formula	case	functional	remark	result
surface reaction MoOCl4_ads → MoOCl3_ads + Cl_ads on Mo(321) with 7.2 × 10¹⁴ cm⁻² of preadsorbed CH3	A = 1.11 nm²	harmonic transition-state theory on rev-vdW-DF2	this method missed its lab check on clean surfaces' barriers; the saddle has no imaginary mode on a rigid slab; the layer rearranges into a higher form than its reference, and a lower one may exist; the search may have missed a lower arrangement of the layer; any barrier to entering the layer is left out; may be too fast, as any rise to the separated fragments isn't counted	log10 γ (reaction probability per gas-phase collision with the surface, no blocking by the layer, 300 °C) 0.0
surface reaction RuCl2(CO)3_ads → RuCl(CO)3_ads + Cl_ads on Ru(0001) with 11.8 × 10¹⁴ cm⁻² of preadsorbed Si	A = 1.02 nm²	harmonic transition-state theory on optB88-vdW//rev-vdW-DF2	the same calculation in rev-vdW-DF2 missed its lab check on clean surfaces' barriers; the layer has a lower arrangement that the search missed; an earlier saddle may be higher; may be too fast, as any rise to the separated fragments isn't counted	log10 of the reactive sticking coefficient at 300 °C 0.0
Ir(hfac)(CO)2* → Ir(hfac)(CO)* + CO* step on an iridium(111) surface precovered with 11.2 aluminum atoms per nm²	1.61 nm² cell, hfac: hexafluoroacetylacetonate	harmonic transition-state theory on RPBE//rev-vdW-DF2	the surface itself rearranges; the search may have missed a lower arrangement of the layer; may be too fast, as any rise to the separated fragments isn't counted	log10 of the reactive sticking coefficient at 300 °C 0.0